Simulation summary

AgSe3Sn2Te [R-3m] by HSE06 -> density of states within about 0.4 eV of the Fermi energy 0.356 states/eV per atom
B20 nickel monosilicide by TM -> density of states within about 0.4 eV of the Fermi energy 0.351 states/eV per atom